Calculated properties

Crystal	Case	Method	Remark	Result
a P vacancy near the interface of HfO2 on In-terminated InP(001)	2.0 Å into the InP from interface 2, the lower cation-terminated (001) face of InP against HfO2, at a site bonded to 4 In	TASK	one site in one model; one charge is only metastable; the same calculation in HSE06 missed its lab check	transition level above valence band of InP (+2/+1) -0.06 eV
P vacancy near the Al$_2$O$_3$/In-terminated InP(001) interface	7.9 Å into the InP from interface 2, the lower cation-terminated (001) face of InP against Al2O3, at a site bonded to 4 In	HSE06 hybrid DFT	one site in one model; this method missed its lab check	transition level above valence band of InP (+3/+1) 0.32 eV; transition level below conduction band of InP (+3/+1) 1.00 eV; transition level above valence band of amorphous Al2O3 (+3/+1) 1.56 eV; transition level below conduction band of amorphous Al2O3 (+3/+1) 3.88 eV; transition level above valence band of InP (+1/-1) 1.03 eV; transition level below conduction band of InP (+1/-1) 0.29 eV